Calculated properties

Within LAK on r2SCAN geometries, a Ga atom (neighbours O at 1.86, 1.86 and 1.88 Å; nearest metal Zn at 3.05 Å; 1.71 Å from the defect) with the most spin in its sphere at an O vacancy (charge +1; the missing O was bonded to 1 In, 1 Ga and 1 Zn; nearest metals Ga at 1.7 Å, Zn at 2.0 Å, In at 2.5 Å, Ga at 3.1 Å and In at 3.4 Å) in amorphous In-Ga-Zn oxide (In:Ga:Zn = 1:3:2) (remark: not checked against measurements; a learned potential made the glass; the isotropic part lacks core polarization; this form is never the stable one in HSE06) is found to have an isotropic ⁶⁹Ga hyperfine interaction A_iso of 1539 MHz, a principal hyperfine parameter A_ii(⁶⁹Ga), smallest by absolute value of 1473 MHz, an intermediate-magnitude principal component of the gallium-69 hyperfine interaction of 1474 MHz and a largest-magnitude principal value of the ⁶⁹Ga hyperfine tensor of 1670 MHz. Within LAK, Cd3 Sc1 (space group P63/mmc) (at the r2SCAN equilibrium geometry) is found to have a ρλ along the a axis at constant λ of 15.4 ×10⁻¹⁶ Ω m², a ρ₀λ product along c (constant mean free path approximation) of 13.2 ×10⁻¹⁶ Ω m² and a ρλ (constant λ, from direction-averaged σ) of 14.6 ×10⁻¹⁶ Ω m². Within a collision-limit estimate on PBE0-D3(BJ), the gas-phase reaction SeClBr → SeCl + Br (remark: not checked against measurements) is found to have a log10 of an upper bound on the high-pressure rate constant in s⁻¹ at 200 °C of -7.1, a log10 of an upper bound on the high-pressure rate constant in s⁻¹ at 300 °C of -3.2 and a log10 of an upper bound on the high-pressure rate constant in s⁻¹ at 400 °C of -0.5. The reaction Si-O + H2O → Si-OH + H-O of one molecule with one Si-O bond in amorphous Si44O66 cell representing SiOₓ at x = 1.5 (attack at the Si of one SiO4 unit, 1.64 Å bond taken as typical, leaving O shared by 2 Si with a bridging angle of 124°) was studied in transition-state theory on r2SCAN+rVV10 (remark: not checked against measurements; the glass is a bond-switching model; the highest of 2 saddles; a higher saddle may lie on the way; no tunnelling or back reaction), where its log10 prefactor (s⁻¹, incl. ZPE term, 900 °C) equals 11.8. The initial uptake of HfCl4 after the inhibitor acetic acid (100 Pa; a full layer wherever it stays) on bare Cu(111) surface relative to amorphous Al2O3 with 7.2 OH nm⁻² (precursor gas at 10 Pa) was studied in transition-state theory on r2SCAN+rVV10 (no better than guessing on published processes) (remark: this method missed its lab check on sticking probabilities; first steps on ideal surfaces, not a film's selectivity; one patch of a glass that a learned potential made; the limits are for a further step that takes 1 s or no time; the slab has a lower form; this approach missed its lab check on selectivity; uptake on Al2O3 is rough; uptake on Cu(111) is rough), where its lower bound on log10 of the ratio of uptake rates, Cu(111) to Al2O3, at 250 °C equals 0.0, its lower bound on log10 of the ratio of uptake rates, Cu(111) to Al2O3, at 350 °C equals 8.2, its upper estimate of log10 of the uptake rate on Cu(111) relative to Al2O3 at 250 °C equals 21.3 and its upper estimate of log10 of the uptake rate on Cu(111) relative to Al2O3 at 350 °C equals 20.8. Within RPBE//rev-vdW-DF2, the surface reaction HCN_ads → CN_ads + H_ads on single-crystal Ru(0001) (remark: not checked against measurements) is found to have an energy of reaction with all species adsorbed separately of -0.16 eV. Within r2SCAN+rVV10//rev-vdW-DF2, WCl5 on Si-terminated tetragonal WSi2(112) (remark: the same calculation in rev-vdW-DF2 missed its lab check) is found to have an energy of adsorption (negative = exothermic) of -3.20 eV and a formation energy relative to W(s), HCl(g) and H2(g) of -3.95 eV. Hf0.5Zr0.5O2 (polar orthorhombic, No. 29) doped with Al on 3.12% of cation sites and F on 1.56% of anion sites (σ = 0, Zr16Hf15AlO63F SQS (one configuration), monodomain, direction 1 = longest axis, direction 3 = +P defined from the fluorite structure) was studied in PBEsol (remark: not checked against measurements), where its d33 equals -2.1 pm/V, its d31 equals -3.4 pm/V, its d32 equals -2.4 pm/V, its d15 equals -3.8 pm/V, its d24 equals 8.4 pm/V and its d33,f (clamped film, along c) equals -3.86 pm/V. the product complex of the gas-phase ligand exchange ZrF4 + Al(CH3)3 → Zr(CH3)F3 + Al(CH3)2F (singlet) was studied in PBE0-D3(BJ)//ωB97X-D3(BJ) (remark: not checked against measurements), where its ΔH_298 with respect to the isolated reactants equals -121.0 kJ/mol. the aqueous half-reaction [Ce(OH)(H2O)7]³⁺ + H⁺ + e⁻ ⇌ [Ce(H2O)8]³⁺ was studied in r2SCAN-D4/SMD//B3LYP-D4 with no outer waters (remark: the same calculation in ωB97M-V/SMD missed its lab check; the method's mean absolute error on like measurements is 0.26 V; Ce's f orbital was held fixed, which can move it by several kJ/mol), where its standard electrode potential vs SHE equals 1.23 V. Within CCSD(T)//ωB97X-D3(BJ), gaseous PtBr3 (name: platinum tribromide) (remark: not checked against measurements) is found to have a vertical ionization potential of 9.67 eV, an adiabatic ionization energy of 9.65 eV, a vertical electron affinity (VEA) of 3.97 eV, an adiabatic electron affinity of 4.12 eV and an anion vertical detachment energy of 4.18 eV. Within PBEsol (partly with r2SCAN force constants) + T-matrix and Boltzmann transport, Be at the Zn position in zinc blende ZnSe (space group F-43m) (charge state 0, defect concentration 1×10²⁰ cm⁻³, T = 300 K, within the RTA) (remark: the same calculation in r2SCAN missed its lab check; a lower structure may have been missed; this charge state may not be the stable one) is found to have a frequency below which phonons carry 50% of the heat of 1.2 THz and a phonon MFP at 50% thermal conductivity accumulation of 200 nm. Within rev-vdW-DF2, the (CH3)3CN adlayer on the N-terminated ε-TaN(10-11) surface (cell cross-section 1.96 nm^2) is found to have a Φ at 3.6 adsorbates per nm² of 3.35 eV and a mean net charge per adsorbate from Bader analysis, coverage 3.6 per nm² of -0.97 e. Ag at the bcc Mo Σ5 (210)[001] symmetric tilt GB (solute concentration at the boundary of 1 atom/0.89 nm²) was studied in r²SCAN (remark: this method missed its lab check), where its solute binding energy at the most stable site relative to a substitutional site in bulk Mo, negative if bound equals -1.20 eV. An O atom (bonded to 3 In and 1 Zn; 3.64 Å from the defect) at interstitial H (charge +1; as a hydroxyl; nearest metals Zn at 2.4 Å, Zn at 2.6 Å, In at 2.7 Å, In at 2.9 Å and Zn at 3.0 Å) in amorphous indium gallium zinc oxide with an atomic ratio of In:Ga:Zn = 5:1:6 was studied in LAK on r2SCAN geometries (remark: such values missed their lab check; a learned potential made the glass), where its NQCC C_Q for ¹⁷O equals -1.78 MHz. the gas-phase EI fragmentation BCl3(NH3) + e⁻ → [BCl2(NH3)]⁺ + Cl + 2e⁻ was studied in PBE0-D3(BJ)//ωB97X-D3(BJ) (remark: not checked against measurements), where its 0 K thermochemical limit for the reaction equals 10.53 eV. Within RPBE//r2SCAN+rVV10, the reaction GeH4(g) → GeH3* + H* (dissociative adsorption) at the two atoms of one dimer (bare Ge and bare Ge) on otherwise H-covered Ge(001)-2×1 (2.56 nm² cell) (remark: r2SCAN+rVV10 missed its lab check on barriers) is found to have an activation energy from the adsorbed state of 0.52 eV, an E_TS − E(separated reactants) of 0.70 eV, an E_a,rev of 1.80 eV and an overall barrier height, largest energy difference between any state and a later, higher one of 0.70 eV. The etch step (*O)2SiF2 + HF(g) → (*O)SiF3 + *OH (HF breaking the Si-O back bond; once the site has reacted with 1 HF) on amorphous SiO2 surface with an OH density of 4.1 nm⁻² (initial first coordination shell of one Si: F at 1.57, 1.57 Å and O at 1.61, 1.61 Å, in-plane cell area 1.45 nm²) was studied in transition-state theory on rev-vdW-DF2//r2SCAN+rVV10 (remark: r2SCAN+rVV10 missed its lab check on barriers; one patch of a glass that a learned potential made; one site of one small amorphous model; the surface is metastable, as it has a lower form), where its common logarithm of the reaction frequency per free site in s⁻¹ at 250 °C, gas supplied at 1 Torr equals -4.9, its common logarithm of the reaction frequency per free site in s⁻¹ at 600 °C, gas supplied at 1 Torr equals -2.0, its lg(k/s⁻¹) at 25 °C, reactant already adsorbed equals -10.9, its lg(k/s⁻¹) at 250 °C, reactant already adsorbed equals -0.9 and its lg(k/s⁻¹) at 600 °C, reactant already adsorbed equals 4.5. Within HSE06 ΔSCF on r2SCAN geometries, the O–O complex (O_i–O_i) in α-alumina (space group R-3c) (charge 0, atom: O with 4 Al at 1.80 to 2.12 Å and 1 O at 2.19 Å, 2.5 Å from the defect) (remark: such values missed their lab check) is found to have a ΔE_B(O 1s) relative to the perfect crystal of -0.58 eV. titanium-doped tetragonal-phase ZrO2 (P42/nmc), doping level 9.38% of cation sites (stress-free, Zr29Ti3O64 SQS supercell, one configuration) was studied in HSE06 (remark: not checked against measurements), where its calculated VBM–CBM gap (counting any defect levels) equals 5.23 eV. gaseous RhMe(CO)3⁺ (doublet, cation of: tricarbonyl(methyl)rhodium) was studied in ωB97X-D3(BJ), where its min. Hirshfeld spin pop., single carbonyl ligand equals 0.00 and its highest Hirshfeld spin population on one carbonyl ligand equals 0.02. Within rev-vdW-DF2 on r2SCAN+rVV10 geometries, the reaction Si-O + HF → Si-F + H-O of one molecule with one Si-O bond in borosilicate glass with a 4:15 molar ratio of boron to silicon (model composition Si30B8O72) (minimum encountered when sampling such bonds) (remark: the same calculation in r2SCAN+rVV10 missed its lab check on reaction energies; the glass is a bond-switching model) is found to have an E(product) − E(empty glass) − E(free molecule) of -0.80 eV. C at the O position in monoclinic zirconia (space group P21/c) (charge -1, spin 1/2, on the O site with 4 Zr at a mean 2.21 Å, about C1 symmetry, nucleus: Zr with 6 O at 2.10 to 2.25 Å and 1 C at 2.24 Å, 2.24 Å from the atom with the most spin) was studied in DD-PBE0 on HSE06 geometries (remark: this charge is never the stable one; the isotropic part lacks core polarization), where its anisotropic component (A∥ − A_iso)/2 of the ⁹¹Zr hyperfine tensor equals 0.52 MHz. Within r²SCAN, the O–B complex (O_N–B_Al) in wurtzite aluminum nitride (charge state +1, Cs symmetry) is found to have a mean B–N distance (defect B to 3 N neighbours) of 1.534 Å, a mean O–Al distance (defect O to 3 Al neighbours) of 1.837 Å and a total magnetic moment (spin contribution) of 0 μB. Within PBEsol, rutile TiO2 ((001) thin film under 50% of the strain needed to match the IrO2 lattice, space group P42/mnm, parent rutile axes a ≤ b, single-domain state at 0 K, strain held fixed) (remark: the same calculation in r2SCAN+rVV10 missed its lab check; functionals disagree over twofold along one direction; undoped rutile TiO2 comes out much too soft) is found to have a ⟨ε_s⟩ of 362, a static k value in the film thickness direction of 580, a static dielectric constant along a of 254, a total (electronic + ionic) dielectric constant along b of 254 and a static k value in the c direction of 580. the gas-phase reaction Zr(OMe)4 + H2O → Zr(OH)(OMe)3 + MeOH was studied in PBE0-D3(BJ) (remark: not checked against measurements), where its ΔrH(298 K) equals 10.7 kJ/mol and its reaction entropy at 298 K and 1 bar equals 44 J/(mol K). The ligand transfer O* + SiF4 → O-SiF3* + F*, which hands F to a top Zn atom (originally bonded to 3 O) on adsorbate-free wurtzite ZnO(10-10) (1.34 nm^2 surface supercell) was studied in ωB97M-V//r2SCAN+rVV10 (remark: not checked against measurements), where its adsorption energy before reaction (negative if bound) equals -1.99 eV and its energy of the product relative to the separated reactants equals -1.53 eV. Mo at the Rh Σ3 (112)[1-10] symmetric tilt GB (fcc) (substitutional at the most compressed Rh site, one solute per 0.71 nm²) was studied in r²SCAN (remark: this method missed its lab check), where its dopant or impurity segregation energy, bulk Rh substitutional site as zero (negative if trapped) equals 0.06 eV. An O atom (bonded to 3 Ga; 3.04 Å from the defect) at interstitial H (charge +1; as a hydroxyl; nearest metals Zn at 2.5 Å, Zn at 2.5 Å, Zn at 2.5 Å, Ga at 3.2 Å and Ga at 3.2 Å) in amorphous In-Ga-Zn oxide (In:Ga:Zn = 1:2:1) was studied in r²SCAN (remark: not checked against measurements; a learned potential made the glass; without the cell's charged background, about 0.2 eV higher per unit of positive charge; with the core hole its sign may differ), where its initial-state O 1s core-level shift (CLS) from the mean O binding energy in the defect-free film equals 0.59 eV and its initial-state contribution to the O 1s binding energy shift, referenced to the same atom with no defect present equals 0.05 eV. a C dangling bond (backed by three Si) near the interface of nitrided SiO2 on 4H-SiC(11-20) (0.7 Å into the 4H-SiC from interface 2, total charge 0, reaction: C• + H2 → C-H + H) was studied in r2SCAN+rVV10 (remark: one path at one site in one model; the same calculation in HSE06 missed its lab check), where its initial-state energy relative to the isolated neutral dangling bond and gas-phase H2 equals -0.11 eV, its E_TS relative to neutral DB + H2(g) equals 0.46 eV, its E_FS − E(DB⁰) − E(H2, gas) equals 0.04 eV and its ΔE of reaction, isolated reactants to isolated products equals 0.21 eV. anatase-type TiO2 with Ti-site co-doping by 1 In and 1 P per 8 formula units (lowest-energy config. found, stress = 0, SG Cm) was studied in r2SCAN+rVV10 (remark: not checked against measurements), where its mean distance between titanium and its coordinating neighbours equals 1.933 Å, its Ti effective coordination number equals 5.7, its mean distance between indium and its coordinating neighbours equals 2.139 Å, its In effective coordination number equals 5.5, its mean distance between phosphorus and its coordinating neighbours equals 1.638 Å and its P effective coordination number equals 4.7. Within r²SCAN, interstitial N in CuAl2 (space group I4/mcm) (θ phase structure, 96-site supercell) (remark: not checked against measurements) is found to have a site preference energy (by which it's more stable than N off-centre on a vacant Al site, in the Al-rich limit) of 1.09 eV and a site preference energy (by which it's more stable than N off-centre on a vacant Cu site, in the Al-rich limit) of 0.42 eV.